Simulation summary

1. orthorhombic Pt2Ta(001) surface (No. 62), 8.5 Å slab: DFT (PBEsol) surface energy 2.44 J/m²
2. alpha-YSF(100) surface, 14.9 Å slab: PET-OMAD-S (machine-learned potential) surface energy 0.86 J/m²